First-principles data

bare (0001) face of ruthenium, reaction HfCl4 → HfCl3* + Cl* at a full inhibitor layer of pivalic acid (bound by tBuCOOH → C5H9O2* + ½ H2; 3.8 per nm²), less one molecule per cell,, 1.57 nm² cell, gas at 10 Pa / transition-state theory on optB88-vdW//r²SCAN+rVV10 (remark: not checked against measurements; from a constrained structure, not a true saddle; the inhibitors move aside, over an unknown barrier; the rate leaves out the wait in a deeper state, so may be far too fast; the top may be a constrained point on the way into the layer; with estimated vibrations) / log10 of the rate constant from the adsorbed state in s⁻¹ at 250 °C: 5.5
amorphous Al2O3 with 7.2 OH per nm², reaction [C5H5N]* + MoO2Cl2 → [C5H5N]·MoO2Cl2 at a full inhibitor layer of pyridine (bound by pyridine → pyridine*; 0.9 per nm²), 1.11 nm² cell, gas at 10 Pa / transition-state theory on HSE06-D3(BJ)//r²SCAN+rVV10 (remark: not checked against measurements; one patch of a glass that a learned potential made; the slab has a lower form; with estimated vibrations) / log10 of the rate constant from the adsorbed state in s⁻¹ at 400 °C: 0.1
methylated amorphous SiO$_2$ with 2.8 × 10¹⁴ Si-CH$_3$/cm² and 1.4 × 10¹⁴ OH/cm² (SiOCH model), reaction O-H* + Ru(tmm)(CO)3 → O-Ru(CO)3(tmm·H)* (Ru(tmm)(CO)3 = tricarbonyl(trimethylenemethane)ruthenium) at a full inhibitor layer of (dimethylamino)trimethylsilane (bound by SiMe3(NMe2) + H* → SiC3H9* + C2H7N; 0.7 per nm²), 1.45 nm² cell, gas at 10 Pa / transition-state theory on HSE06-D3(BJ)//r²SCAN+rVV10 (remark: not checked against measurements; one patch of a glass that a learned potential made; the slab may have a lower form; with estimated vibrations) / log10 of the rate constant from the adsorbed state in s⁻¹ at 250 °C: -5.8
amorphous HfO$_2$ with 6.7×10¹⁴ OH/cm², reaction C3H9Si* + H2O → C3H10OSi + H* at a full inhibitor layer of chlorotrimethylsilane (bound by SiMe3Cl + H* → SiC3H9* + HCl; 2.5 per nm²), 1.19 nm² cell, gas at 10 Pa / transition-state theory on HSE06-D3(BJ)//r²SCAN+rVV10 (remark: r2SCAN+rVV10 missed its lab check on layers' densities and losses; one patch of a glass that a learned potential made; with estimated vibrations) / log10 of the rate constant from the adsorbed state in s⁻¹ at 250 °C: -7.1
amorphous Si$_2$N$_2$O with surface coverages of 1.7 nm⁻² for NH$_2$, 3.4 nm⁻² for OH and 3.4 nm⁻² for NH, reaction N-H* + SiH4 → N-SiH3* + H2, 1.18 nm² cell, gas at 10 Pa / transition-state theory on ωB97M-V//r²SCAN+rVV10 (remark: r2SCAN+rVV10 missed its lab check on sticking probabilities; its edge-sharing tetrahedra may be unusually reactive; one patch of a glass that a learned potential made; the slab has a lower form; with estimated vibrations) / log10 of the rate constant from the adsorbed state in s⁻¹ at 250 °C: -4.3
amorphous Si3N4 with 4.3 NH2 and 4.3 NH per nm², reaction Mo(CO)6 → Mo(CO)5* + CO at a full inhibitor layer of acetylacetone (enol) (bound by Hacac + NH2* → C5H7O2* + NH3; 3.4 per nm²), 1.16 nm² cell, gas at 10 Pa / transition-state theory on optB88-vdW//r²SCAN+rVV10 (remark: not checked against measurements; from a constrained structure, not a true saddle; its edge-sharing tetrahedra may be unusually reactive; one patch of a glass that a learned potential made; the slab has a lower form; with estimated vibrations) / log10 of the rate constant from the adsorbed state in s⁻¹ at 250 °C: -46.8
hydroxylated m-ZrO$_2$($\bar{1}$11) with 4.5 bridging OH/nm², reaction Mo(MeCp)(CO)2(NO) → Mo(MeCp)(CO)(NO)* + CO (Mo(MeCp)(CO)2(NO) = dicarbonyl(methylcyclopentadienyl)(nitrosyl)molybdenum), 1.33 nm² cell, gas at 10 Pa / transition-state theory on HSE06-D3(BJ)//r²SCAN+rVV10 (remark: r2SCAN+rVV10 missed its lab check on sticking probabilities; a lower path may exist) / log10 of the rate constant from the adsorbed state in s⁻¹ at 250 °C: 3.6
bare (110) face of tungsten, reaction [C2H5O]* + HfCl4 → Cl* + [C2H5O]HfCl3 at a full inhibitor layer of ethanol (bound by EtOH → C2H5O* + ½ H2; 6.7 per nm²), 1.48 nm² cell, gas at 10 Pa / transition-state theory on rev-vdW-DF2//r²SCAN+rVV10 (remark: not checked against measurements; a higher saddle may lie on the way; a lower path may exist; an unconfirmed saddle; with estimated vibrations) / log10 of the rate constant from the adsorbed state in s⁻¹ at 250 °C: -7.0
Co(0001), with a full layer of H in fcc hollows, reaction BuSH → SH* + C4H9* (BuSH = butanethiol), 0.84 nm² cell, gas at 10 Pa / transition-state theory on optB88-vdW//r²SCAN+rVV10 (remark: r2SCAN+rVV10 missed its lab check on sticking probabilities; with estimated vibrations) / log10 of the rate constant from the adsorbed state in s⁻¹ at 250 °C: -7.3
bare (111) face of copper, reaction Hf(OiPr)4 → C12H27HfO4* + H* (by C-H scission; Hf(OiPr)4 = tetraisopropoxohafnium) at a full inhibitor layer of acetylacetone (enol) (bound by Hacac → C5H7O2* + ½ H2; 2.7 per nm²), 1.48 nm² cell, gas at 10 Pa / transition-state theory on optB88-vdW//r²SCAN+rVV10 (remark: not checked against measurements; an unconfirmed saddle; the inhibitors move aside, over an unknown barrier; with estimated vibrations) / log10 of the rate constant from the adsorbed state in s⁻¹ at 250 °C: 3.3